Formula & Space group & Case & Method & Result \\
\hline
ZrRuSi & P-62m & - & MVS & DOS within ~0.2 eV of E$_{F}$ 0.421 states/eV per atom \\
Sc5CoGa4 & P4/mmm & -3% biaxial strain in the (001) plane, other dimensions held & PBEsol+SOC & DOS within ~0.2 eV of E$_{F}$ 0.421 states/eV per atom; maximum atom-resolved spin moment 0.688 μB; max. abs. orbital moment on a single atom 0.031 μB \\
intermetallic Ti$_{3}$Ag$_{3}$Ir$_{2}$ & R-3m & - & r²SCAN-L & DOS within ~0.2 eV of E$_{F}$ 0.981 states/eV per atom \\
HgTlAsSe & R3m & - & rMGGAC & DOS within ~0.2 eV of E$_{F}$ 0.020 states/eV per atom \\